Formula & Space group & Functional & Result & observed \\
\hline
L12 titanium trialuminide & Pm-3m, No. 221 & PBEsol & density 3.47 g/cm³; energy above competing phases 35 meV/atom; states at Fermi level 0.59 per eV per atom & TiAl3 (I4/mmm): density 3.36 g/cm³ \\
Li$_7$Ag$_2$As$_3$ & P6$_3$/mcm, No. 193 & r2SCAN+rVV10 & density 4.11 g/cm³; energy above competing phases 14 meV/atom; cohesive energy 2.86 eV/atom & - \\